{"compound": "HfO2", "space_group": "Pca21", "system": "Si on Hf's site next to Si on Hf's site, charge -2, C1 symmetry, atom: the defect's Si with the longer distance to its nearest O, with 3 O and 1 Si as neighbours", "method": "DFT (r2SCAN)", "single-atom (Einstein) wavenumber (stiffest axis, with all other atoms held) [cm-1]": 616, "single-atom (Einstein) wavenumber (middle axis, with all other atoms held) [cm-1]": 597, "single-atom (Einstein) wavenumber (softest axis, with all other atoms held) [cm-1]": 528}
{"compound": "cubic Y₂O₃", "system": "Zr_Y-Oᵢ pair, charge -1, C1 symmetry, atom: the defect's O, with 1 Zr, 3 Y and 6 O as neighbours", "method": "DFT (r2SCAN)", "single-atom (Einstein) wavenumber (stiffest axis, with all other atoms held) [cm-1]": 552, "single-atom (Einstein) wavenumber (middle axis, with all other atoms held) [cm-1]": 498, "single-atom (Einstein) wavenumber (softest axis, with all other atoms held) [cm-1]": 419}
{"compound": "GaP", "system": "N_P-V_Ga pair, charge -1, C3v symmetry, atom: the defect's N, with 3 Ga as neighbours", "method": "DFT (r2SCAN)", "remark": "the cell may be too small", "single-atom (Einstein) wavenumber (stiffest axis, with all other atoms held) [cm-1]": 605, "single-atom (Einstein) wavenumber (middle axis, with all other atoms held) [cm-1]": 605, "single-atom (Einstein) wavenumber (softest axis, with all other atoms held) [cm-1]": 275}
{"compound": "4H-SiC", "space_group": "P63mc", "system": "Sc on Si's site next to interstitial O, 4H polytype, charge +1, C1 but nearly Cs symmetry, atom: the defect's O, with 1 C, 1 Si and 1 Sc as neighbours", "method": "DFT (r2SCAN)", "remark": "the ground state's spin is unsure", "single-atom (Einstein) wavenumber (stiffest axis, with all other atoms held) [cm-1]": 912, "single-atom (Einstein) wavenumber (middle axis, with all other atoms held) [cm-1]": 600, "single-atom (Einstein) wavenumber (softest axis, with all other atoms held) [cm-1]": 273}
{"compound": "wurtzite BeO", "space_group": "P63mc", "system": "F on O's site, charge -1, Cs symmetry, atom: the defect's F, with 3 Be as neighbours", "method": "DFT (r2SCAN)", "single-atom (Einstein) wavenumber (stiffest axis, with all other atoms held) [cm-1]": 607, "single-atom (Einstein) wavenumber (middle axis, with all other atoms held) [cm-1]": 354, "single-atom (Einstein) wavenumber (softest axis, with all other atoms held) [cm-1]": 294}